Simulation summary

amorphous Ga2O3, Ga atom (neighbours O at 1.85, 1.85, 1.88 and 1.90 Å; nearest metal Ga at 2.95 Å; 4.99 Å from the defect) at an O vacancy (charge +1; the missing O was bonded to 3 Ga; nearest metals Ga at 1.7 Å, Ga at 2.1 Å, Ga at 2.4 Å, Ga at 3.2 Å and Ga at 3.4 Å)
functional: LAK on r2SCAN geometries
remark: a learned potential made the glass; this form is never the stable one in HSE06
s-channel spin population in the atom's projector augmented-wave sphere: 0.005 electrons
p-orbital spin population in the atom's PAW sphere: 0.003 electrons
net spin of d character in the atom's projector augmented-wave sphere: 0.001 electrons

Si(111) with one H bonded to every outermost Si atom, etch step (*Si)SiH(OH)2 + HF(g) + H2O(g) → *SiH + H2O(g) + SiHF(OH)2(g) (HF breaking the last Si-Si back bond, with H2O as the proton's relay), simulation cell with a 1.15 nm² cross-section parallel to the surface
functional: HSE06-D3(BJ)//r2SCAN+rVV10
remark: not checked against measurements
initial-state coadsorption energy E_coads for both molecules (negative values indicate binding): -1.03 eV
energy change of reaction, separated reactants to products after desorption: -1.12 eV
ΔE from separated reactants to adsorbed products, prior to desorption: -1.68 eV
energy change on desorption of both gaseous products: 0.56 eV

elementary step Ru(CH₂CHCHCH)* + * → Ru* + CH₂CHCHCH* on Ru(101̄1)
functional: rev-vdW-DF2
remark: the barrier may be too low, as DFT didn't follow the whole path
Ru-C bond length in the transition state (breaking bond): 2.93 Å
magnitude of the imaginary frequency at the transition state in the rigid-slab approximation: 106 cm⁻¹
net adsorbate charge at the transition state from Bader analysis: -0.68 e
E_ZPE(TS) − E_ZPE(IS): -0.04 eV

reaction CF3C(O)2CHC(CF3)O* → hfac* + O* on Ir(211), hfac: hexafluoroacetylacetonate
functional: harmonic transition-state theory on rev-vdW-DF2
remark: this method missed its lab check on barriers
log10 k_fwd (s⁻¹) at 200 °C: 3.6
log10 k_fwd (s⁻¹) at 300 °C: 5.3
log10 k_fwd (s⁻¹) at 400 °C: 6.5
base-10 logarithm of the per-site reverse rate constant in s⁻¹ at 300 °C and unit coverages: -4.7

amorphous HfO₂ network, reaction Hf-O + CH3OH → Hf-OCH3 + H-O of one molecule with one Hf-O bond, at one 2.4 Å bond picked for a low transition state, with the attacked Hf bonded to 6 O, and the leaving O to 4 Hf at angles of 88°, 122° and 132° to the bond, before the molecule comes
functional: r2SCAN+rVV10
remark: a learned potential made the glass
Bader charge on Hf at the site of attack: 2.65 e
Bader charge on the leaving O atom: -1.36 e

Pd2Si (P-62m), Pd on Si's site, site of multiplicity 1 and symmetry -62m
functional: r2SCAN + dilute-defect thermodynamics
remark: not checked against measurements; the crystal distorts easily, so it may depend on the cell
apparent defect formation energy at 300 °C, stoichiometric composition: 3.55 eV
E_f^eff (300 °C, 0.2 at.% excess Pd): 1.99 eV
E_f^eff (300 °C, 0.2 at.% excess Si): 4.48 eV

saddle point for Al(CH₃)₃ + Si(OH)₂(OSiH₃)₂ → Al(OSi(OH)(OSiH₃)₂)(CH₃)₂ + CH₄ on the gas-phase potential energy surface, singlet path; second reactant: a molecular model of a geminal silanol; surface modeled: silica
functional: ωB97X-D3(BJ)
breaking Al–C bond length: 2.10 Å
MBO of the breaking Al–C bond: 0.74
breaking H–O bond length: 1.14 Å
MBO of the breaking H–O bond: 0.49
Al-O distance (forming bond): 1.91 Å
Mayer bond order between the bond-forming Al and O atoms: 0.53

bilayer of GaSe-type Ga2SSe (Se-Ga-Ga-S from the bottom) on H-MoTe2 in AbA AccA stacking, anion positions in capital letters, lowest plane first, strained to remove the lattice mismatch
functional: rev-vdW-DF2
remark: not checked against measurements
electrostatic potential offset between vacuum plateaus (top minus bottom): -249.0 mV

process e⁻ + BCl₃(NH₃) → BCl₃⁻ + NH₃ (DEA, gas phase)
functional: PBE0-D3(BJ)//ωB97X-D3(BJ)
remark: not checked against measurements
0 K thermochemical threshold energy: 0.45 eV

Mg replacing Ga, with added H, close to the interface of the a-SiO₂/a-InGaZnO₄ heterostructure, model no. 2, z = 3.9 Å into amorphous InGaZnO₄, with z = 0 at interface 1
functional: TASK
remark: one site in one model; shallow levels aren't counted
most stable charge state over the full E_F range of the a-InGaZnO₄ bandgap: 0.00 e

OH-terminated amorphous SiO₂ (4.1 OH nm⁻²), (1-ethyl-1,4-cyclohexadiene)(ethylbenzene)ruthenium adsorbed on a full inhibitor layer of butylphosphonic acid (bound by BuPO3H2 + OH* → PC4H10O3* + H2O; 3.4 per nm²), less one molecule per cell,, 10 Pa gas pressure, 1.45 nm² cell
functional: transition-state theory on optB88-vdW//r2SCAN+rVV10
remark: not checked against measurements; one patch of a glass that a learned potential made; the slab has a lower form; with estimated vibrations
common logarithm of the fraction of sites occupied by the intact molecule at equilibrium at 250 °C, disregarding reactions: -2.2

zinc-blende Si₀.₅Ge₀.₅ (#216), interstitial boron, chemically ordered alloy, most stable configuration at every charge state
functional: DFT-r2SCAN
remark: not checked against measurements
ΔV_rel (q = +1, E_F = E_V): 0.2 Å^3
relaxation volume in charge state +1 with the Fermi level at the conduction band minimum: -2.6 Å^3
strain derivative of the defect formation energy, dE_f/dε, for biaxial tension in the (001) plane, q = +1, E_F at the VBM: -1 meV/%
strain sensitivity of the defect formation energy under [110] uniaxial tensile stress, signed minimum over orientations (q = +1, Fermi level at VBM): -8 meV/%
max. dE_f/dε over orientations (uniaxial stress ∥ [110], tensile ε > 0, q = +1, E_F = E_VBM): 7 meV/%

β-Si₃N₄, selenium incorporated on the nitrogen sublattice, N site at Wyckoff 2c (3-fold axis), q = +1, without phonon–carrier scattering, orientational average
functional: PBEsol (partly with r2SCAN force constants) + T-matrix and Boltzmann transport
remark: the same calculation in r2SCAN missed its lab check on dopants that give free carriers; the defect's scattering is probably a little low; this method makes the pure crystal's conductivity far too high; a defect's relative effect may be much too large
defect density required to reduce the lattice thermal conductivity by 10% at 300 K: 4.1e+18 per cm³
defect density required to reduce the lattice thermal conductivity by 50% at 300 K: 7.1e+19 per cm³

InGaZnO4 (P2/m), vacancy of In, with its cations ordered, in its lowest form at each charge
functional: DFT-HSE06
remark: the supercell may bias an open shell's anisotropy; a charge isn't stable at this strain; not checked against measurements
thermodynamic transition level ε(-2/-3) relative to the valence band maximum under -2% biaxial strain in the (001) plane: 1.542 eV

isolated slab with 6 metal-atom layers built from bulk P42/nmc ZrO₂ in the (110) orientation, indexed to lattice parameters 3.6, 3.6 and 5.2 Å, both faces N-substituted, each with 1 × (2 N for 3 O) per 26 Å² cell
functional: r2SCAN+rVV10
remark: not checked against measurements; it may have no barrier to the lower form; only metastable; the k-mesh can miss a band edge
ionisation potential referenced to the higher of the two faces' vacuum levels: 6.74 eV
lower of the two faces' vacuum levels minus the valence band edge energy: 5.03 eV
E_vac − E_CBM at the surface with the higher vacuum level: 4.33 eV
electron affinity E_ea of the termination with the lower vacuum energy: 2.62 eV
computed E_gap (counting any surface states): 2.41 eV

gaseous InH2I⁻, doublet, anion of: dihydridoiodoindium
functional: ωB97X-D3(BJ)
ZPE: 0.300 eV